| Compound | Space group | Case | Theory | Remark | Result |
|---|---|---|---|---|---|
| NaSi$_{2}$N$_{3}$ | Cmc2$_{1}$ | Cd substitutional on Na, 16.7% Cd doping | PBEsol+D3(BJ) | doubtful: the moment doesn't fit the electron count, so bands are partly filled on this k-mesh | total magnetic moment per cell 0.601 Bohr magnetons; max. atomic spin moment m$_{s}$ 0.134 Bohr magnetons |
| Al$_{8}$P$_{3}$As$_{5}$ | R3m | neutral vacant Al site (site 3 of 8), cell size N$_{atoms}$ = 48 | PBE+D3(BJ) | doubtful: the moment doesn't fit the electron count, so bands are partly filled on this k-mesh | total magnetic moment per cell 1.667 Bohr magnetons; max. atomic spin moment m$_{s}$ 0.152 Bohr magnetons |
| MgNiO$_{2}$ | R$\bar{3}$m | neutral vacant O site, cell size N$_{atoms}$ = 28 | PBE+U | - | total magnetic moment per cell 14 Bohr magnetons; max. atomic spin moment m$_{s}$ 1.707 Bohr magnetons |
| chalcopyrite BeSiAs2 | I-42d | neutral As vacancy, 32-atom cell | GGA-PBEsol | - | total magnetic moment per cell 0.926 Bohr magnetons; max. atomic spin moment m$_{s}$ 0.104 Bohr magnetons |
| cobalt(II,III) oxide (Co$_{3}$O$_{4}$) | I4$_{1}$/amd | In substitutional on Co (6-fold site), 1 of 12 replaced | rSCAN | doubtful: a reported test of magnetic order or of stability may not show what is said of it | total magnetic moment per cell 2 Bohr magnetons |
| cesium dichloroiodide (CsICl$_{2}$) | R$\bar{3}$m | Te substitutional on I, 1 of 8 replaced | PBE+D3(BJ) | - | total magnetic moment per cell 1 Bohr magnetons; max. atomic spin moment m$_{s}$ 0.778 Bohr magnetons |
| NaTlSb2Te4 | P-1 | neutral Tl-on-Te antisite (next to 2 Na, 3 Sb and 1 Tl), 32-atom cell | GGA-PBEsol | doubtful | total magnetic moment per cell 0.190 Bohr magnetons; max. atomic spin moment m$_{s}$ 0.015 Bohr magnetons |
| Sn$_{2}$S$_{3}$Se | Imm2 | P substitutional on S (site 3 of 3), 1 of 12 replaced | r2SCAN+rVV10 | - | total magnetic moment per cell 1 Bohr magnetons; max. atomic spin moment m$_{s}$ 0.316 Bohr magnetons |
| Sr$_{2}$H$_{3}$I | P$\bar{3}$m1 | neutral interstitial Cu, cell size N$_{atoms}$ = 24 | HSE | doubtful | total magnetic moment per cell 0.000 Bohr magnetons; max. atomic spin moment m$_{s}$ 0.000 Bohr magnetons |
| GaAlP2 | Pmn21 | neutral Al vacancy, 32-atom cell | GGA-PBE | doubtful: the moment doesn't fit the electron count, so bands are partly filled on this k-mesh | total magnetic moment per cell 1.889 Bohr magnetons; max. atomic spin moment m$_{s}$ 0.196 Bohr magnetons |
| WMoO$_{6}$ | P4mm | vanadium substitutional on Mo, 1 of 4 replaced | r²SCAN | doubtful | total magnetic moment per cell 0.047 Bohr magnetons; max. atomic spin moment m$_{s}$ 0.004 Bohr magnetons |
| SnSiC$_{2}$ | P6$_{3}$mc | Bi substitutional on Sn, 25% Bi doping | WC | - | total magnetic moment per cell 1 Bohr magnetons; max. atomic spin moment m$_{s}$ 0.369 Bohr magnetons |
| wurtzite aluminum nitride | - | neutral interstitial H, cell size N$_{atoms}$ = 36 | GGA-PBE | - | total magnetic moment per cell 1 Bohr magnetons; max. atomic spin moment m$_{s}$ 0.267 Bohr magnetons |
| wulfenite (PbMoO4) | I41/a | Ta substituting for Mo, 1 in 4 | AM05 | doubtful | total magnetic moment per cell 0.001 Bohr magnetons; max. atomic spin moment m$_{s}$ 0.000 Bohr magnetons |
| Cs$_{2}$SiAsP | Ima2 | neutral P antisite on the Si site, cell size N$_{atoms}$ = 30 | GGA-PBEsol | - | total magnetic moment per cell 0.986 Bohr magnetons; max. atomic spin moment m$_{s}$ 0.078 Bohr magnetons |
| 2H β-gallium selenide | - | As substitutional on Se, 1 of 16 replaced | PBE+D3(BJ) | doubtful | total magnetic moment per cell 0.207 Bohr magnetons; max. atomic spin moment m$_{s}$ 0.024 Bohr magnetons |